Simulation summary

KNi3(PO4)(P2O7) (P2_1/c) by r2SCAN+U -> computed band gap 4.14 eV
PbGe2I6 (P-31m) by HSE06+D3 -> computed band gap 2.58 eV
CuHgMn2O6 (C2/m) by r2SCANh -> computed band gap 2.52 eV
CuGaBr4 (P-42c) by hybrid DFT (HSE06) -> computed band gap 3.31 eV
cadmium hafnate (CdHfO3) (R-3) by DD-RSH-CAM with spin-orbit coupling -> computed band gap 5.70 eV
Ta3O7F (Cmmm) by r2SCANh -> computed band gap 2.78 eV
La2ZnO4 (Pnma) by hybrid DFT (HSE06) -> computed band gap 4.36 eV
BaMg2S3 (Immm) by hybrid DFT (HSE06) -> computed band gap 2.92 eV